| compound | functional | remark | activation energy for Ti vacancy migration along [1-210] [eV] | diffusion barrier of the Ti self-interstitial along [1-210] [eV] | diffusion barrier of the Ti self-interstitial along [10-1-2] [eV] |
|---|---|---|---|---|---|
| Ti self-diffusion along the (10-11)[1-210] symmetric tilt grain boundary in hcp Ti | RPBE | the same calculation in r2SCAN missed its lab check | 0.26 | 0.21 | 0.68 |